| Formula | Symmetry | System | Functional | Remark | Result |
|---|---|---|---|---|---|
| AlBi3N4 | P-43m | - | PBE | doubtful: the cell is unstable against strain in DFT | C11 112.6 GPa; C12 94.96 GPa; C44 -80.37 GPa |
| HfCdNSb | P3m1 | - | PET-OMat-S (machine-learned potential) | - | C11 47.55 GPa; C12 30.20 GPa; C13 44.77 GPa; C33 82.24 GPa; C44 -6.04 GPa |
| Ag4AsF | R-3m | - | PET-MAD-S 1.6 (machine-learned potential) | - | C11 106.8 GPa; C12 83.09 GPa; C13 43.49 GPa; C33 168.1 GPa; C44 -1.41 GPa |
| body-centered cubic Mg | - | - | EAM (force field) | - | C11 35.30 GPa; C12 36.30 GPa; C44 29.79 GPa |
| ZnK2C2O6 | R-3m | - | PBEsol | doubtful: the cell is unstable against strain in DFT | C11 154.4 GPa; C12 80.40 GPa; C13 33.85 GPa; C33 60.75 GPa; C44 -2.57 GPa |
| Hg2GaK | F-43m | with the lattice vectors of KIn2Ga | PET-MAD-S 1.6 (machine-learned potential) | - | C11 23.96 GPa; C12 22.94 GPa; C44 -20.06 GPa |
| CuCs3S | P63/mmc | - | SevenNet-l3i5 (machine-learned potential) | doubtful: it relaxed to a cell whose proportions differ from the given one's by over 8% | C11 8.26 GPa; C12 3.73 GPa; C13 -2.92 GPa; C33 12.90 GPa; C44 -1.27 GPa |
| ThNi2 | P6/mmm | - | PET-OMat-S (machine-learned potential) | - | C11 123.5 GPa; C12 141.2 GPa; C13 84.35 GPa; C33 115.7 GPa; C44 16.12 GPa |